Within DFT-PBEsol, Sn2ZrTiO6 in P4mm, no. 99 is found to have a directionally averaged hole effective mass (harmonic mean) of 0.473 m0 and a structural energy difference relative to the P4/mmm form of -109.6 meV atom⁻¹.